monoclinic BiSb3S6 in P21/m was studied in r2SCAN+rVV10, where its bulk modulus equals 32 GPa.